Formula & Symmetry & System & Method & Result \\
\hline
ordered Sr0.5Ca0.5TiO3 & No. 121 & Ba_Sr, 1 in 4 & DFT (PBE) & lattice constant a 5.496 Å; lattice constant c 7.899 Å; mean distance from the doped site to its 12 nearest neighbours 2.811 Å; change in volume per atom 1.023 % \\
ordered Sc0.25Ga0.5Al0.25N & No. 111 & Y_Al, 1 in 4 & DFT (PBEsol) & lattice constant a 4.638 Å; lattice constant c 4.554 Å; mean distance from the doped site to its 4 nearest neighbours 2.207 Å; change in volume per atom 3.437 % \\